First-principles data

The neutral point defect Pd_Zr in PdPtZrMg (F-43m) (32-site supercell) was studied in r2SCAN meta-GGA, where its electronic density of states near the Fermi level (within about 0.4 eV) equals 0.536 states/eV per atom.
A neutral H interstitial in La2Pt4AuSn3 (P-4m2) (30-atom cell) was studied in DFT (PBEsol), where its electronic density of states near the Fermi level (within about 0.4 eV) equals 0.571 states/eV per atom.
Within DFT (PBEsol), the point defect Mn_Fe in 3R-copper(I) ferrite (1 in every 7 substituted) (remark: doubtful: it relaxed to a cell whose proportions differ from the given one's by over 8%) is found to have an electronic density of states near the Fermi level (within about 0.4 eV) of 0.542 states/eV per atom, a spin polarization near the Fermi level of -84.76 %, a cell spin magnetic moment of 8.019 μ_B and a maximum local spin moment of 2.310 μ_B.
Within DFT (PBEsol), LaRuIn (P31m) is found to have an electronic density of states near the Fermi level (within about 0.4 eV) of 0.735 states/eV per atom.
The neutral point defect V_Pt in AuPtRh2Mg4 (R-3m) (32-site supercell) was studied in r2SCAN meta-GGA, where its electronic density of states near the Fermi level (within about 0.4 eV) equals 0.259 states/eV per atom.
Within HSE06 hybrid DFT, the neutral point defect Ir_Ca (8-fold site) in GaIr2Ca2Si (P4mm) (24-site supercell) is found to have an electronic density of states near the Fermi level (within about 0.4 eV) of 0.249 states/eV per atom.
Within r2SCAN meta-GGA, the point defect Ge_As in Ta4C2SbAs (P-6m2) (1 in every 4 substituted) is found to have an electronic density of states near the Fermi level (within about 0.4 eV) of 0.348 states/eV per atom.
Within rVV10, the point defect Ag_Cu in MnCuBr6 (C2/m) (1 in every 4 substituted) (remark: doubtful: the cells may differ in a second way, such as a distortion that only some of them made, so their differences needn't come from the stated change) is found to have an electronic density of states near the Fermi level (within about 0.4 eV) of 0.624 states/eV per atom and a spin polarization near the Fermi level of 11.30 %.
Within vdW-DF3-opt1, Zr3Hf3C2N4 (P3m1) is found to have an electronic density of states near the Fermi level (within about 0.4 eV) of 0.269 states/eV per atom.
Within GFN1-xTB (tight binding), Ge9C (R3m) is found to have an electronic density of states near the Fermi level (within about 0.4 eV) of 0.132 states/eV per atom.
Within DFT (PBEsol), HfNbAu (P4/nmm) is found to have an electronic density of states near the Fermi level (within about 0.4 eV) of 0.758 states/eV per atom.
YScSe2 (P4/mmm) was studied in DFT-LDA, where its electronic density of states near the Fermi level (within about 0.4 eV) equals 0.623 states/eV per atom.
The neutral point defect V_Zr (site 2 of 2) in WTa2Zr2C5 (Cm) (30-site supercell) was studied in HSE06 hybrid DFT, where its electronic density of states near the Fermi level (within about 0.4 eV) equals 0.189 states/eV per atom.
Within vdW-DF-cx, the point defect P_Te (4-fold site) in Rh3Te8 (R-3) (1 in every 24 substituted) is found to have an electronic density of states near the Fermi level (within about 0.4 eV) of 0.316 states/eV per atom.
The neutral point defect C_i in Al3Cu2Ru (P4/mmm) (24-site supercell) was studied in HSE06 hybrid DFT, where its electronic density of states near the Fermi level (within about 0.4 eV) equals 0.146 states/eV per atom.
Nb2Mo2AlC3 (P63/mmc) was studied in HSE06 hybrid DFT, where its electronic density of states near the Fermi level (within about 0.4 eV) equals 0.359 states/eV per atom, its polycrystalline shear modulus in the Voigt-Reuss-Hill approximation equals 130.7 GPa, its Young's modulus (Voigt–Reuss–Hill average) equals 333.6 GPa, its elastic tensor component C11 equals 489.9 GPa, its elastic tensor component C12 equals 149.9 GPa and its elastic tensor component C13 equals 142.3 GPa.
The point defect Si_Ge in SnIn2GeTe4 (P2/m) (1 in every 4 substituted) was studied in SCAN+rVV10, where its electronic density of states near the Fermi level (within about 0.4 eV) equals 0.401 states/eV per atom.
Within r²SCAN+SOC, RhAg2Ir4 (Cmcm) is found to have an electronic density of states near the Fermi level (within about 0.4 eV) of 0.990 states/eV per atom.
Within DFT-LDA, the point defect Sn_Ni (site 1 of 2) in Ni4BaO8 (R-3m) (1 in every 8 substituted) (remark: doubtful: the cells may differ in a second way, such as a distortion that only some of them made, so their differences needn't come from the stated change) is found to have an electronic density of states near the Fermi level (within about 0.4 eV) of 0.537 states/eV per atom and a spin polarization near the Fermi level of 45.18 %.
Within HSE06 hybrid DFT, the point defect Au_Ag (14-fold site) in Zn3Ag4 (P6/mmm) (x_Au = 25%) (remark: doubtful: the cells may differ in a second way, such as a distortion that only some of them made, so their differences needn't come from the stated change) is found to have an electronic density of states near the Fermi level (within about 0.4 eV) of 0.281 states/eV per atom.
CoPtSe4 (P1) was studied in r2SCAN meta-GGA, where its electronic density of states near the Fermi level (within about 0.4 eV) equals 0.371 states/eV per atom.
Within DFT-LDA, the point defect P_S in Zr3SSe4Te (P3m1) (1 in every 4 substituted) (remark: doubtful: the average over energy may be far from the value at the Fermi level itself, and can even change the other way) is found to have an electronic density of states near the Fermi level (within about 0.4 eV) of 0.177 states/eV per atom.
Within DFT (PBEsol), the neutral point defect V_In (site 2 of 2) in In3Pd12Pt (P4/mmm) (32-site supercell) is found to have an electronic density of states near the Fermi level (within about 0.4 eV) of 1.069 states/eV per atom.
Pt4Zn3Au (Fmm2) was studied in DFT-LDA, where its electronic density of states near the Fermi level (within about 0.4 eV) equals 0.407 states/eV per atom.